Calculated properties

formula; case; theory; remark; E_form,min + E_mig (long-range), charge +1 [eV]
interstitial H in non-crystalline In-Hf oxide of metal ratio In:Hf = 5:1; 155-atom supercell, sample 6, EF at the CBM, referenced to ½H2; DD-PBE0; "a learned potential made the glass; the activation energy is too high, to judge by measurements on In-Ga-Zn oxides"; 0.55